First-principles data

DFT (r2SCAN) predicts that PdMn3P2 [Pmc21] has a d(log moment)/d(log volume) of 0.84 and a modulus of hydrostatic compression of 95.1 GPa.
DFT (r2SCAN) gives Ni3Te2Se4 [C2/m] a d(log moment)/d(log volume) of 2.89 and a modulus of hydrostatic compression of 72.4 GPa.
DFT (r2SCAN) predicts that SnNb3Ti4 [P4/mmm] has a d(log moment)/d(log volume) of 3.45 and a modulus of hydrostatic compression of 123 GPa.
DFT (r2SCAN) gives TiNbPt2 [Cmmm] a d(log moment)/d(log volume) of 2.56 and a modulus of hydrostatic compression of 225 GPa.
DFT (r2SCAN) gives Al5Ir6Mn [Cmmm] a d(log moment)/d(log volume) of 0.31 and a modulus of hydrostatic compression of 245 GPa.
DFT (r2SCAN) predicts that Ni2CoLa8 [C2/m] has a d(log moment)/d(log volume) of 6.05 and a modulus of hydrostatic compression of 24.6 GPa.
r²SCAN+U gives V6O13 [Fmmm] a d(log moment)/d(log volume) of 0.48 and a modulus of hydrostatic compression of 174 GPa.
DFT (r2SCAN) gives Al2Ir2NiCrTi2 [P-4m2] a d(log moment)/d(log volume) of 2.05 and a modulus of hydrostatic compression of 196 GPa.
DFT (r2SCAN) predicts that Zn3Ni4Fe [P4/mmm] has a d(log moment)/d(log volume) of 0.95 and a modulus of hydrostatic compression of 165 GPa.
DFT (r2SCAN) gives PdCa3Ba [Pm-3m] a d(log moment)/d(log volume) of -0.08 and a modulus of hydrostatic compression of 24.0 GPa.
DFT (r2SCAN) gives AlZn3Sc2 [Fmmm] a d(log moment)/d(log volume) of -1.15 and a modulus of hydrostatic compression of 84.1 GPa.
DFT (r2SCAN) gives OsZnBa2O6 [Fm-3m] a d(log moment)/d(log volume) of 0.04 and a modulus of hydrostatic compression of 143 GPa.
DFT (r2SCAN) gives Y4CoCu3 [Pmm2] a d(log moment)/d(log volume) of 2.05 and a modulus of hydrostatic compression of 68.2 GPa.
DFT (r2SCAN) gives HfMgSc3 [P21/m] a d(log moment)/d(log volume) of 0.82 and a modulus of hydrostatic compression of 60.3 GPa.
DFT (r2SCAN) gives AlGaRh4Ni2 [P4/mmm] a d(log moment)/d(log volume) of 0.55 and a modulus of hydrostatic compression of 222 GPa.
DFT (r2SCAN) predicts that V3MoS6 [P6322] has a d(log moment)/d(log volume) of 9.03 and a modulus of hydrostatic compression of 91.3 GPa.